Co3Ni2V (C2/m)
functional: DFT (r2SCAN)
remark: doubtful: the cell and its end members may not have kept one structure
formation energy referenced to the C2/m phases of VNi5 and VCo5: 12.37 meV/atom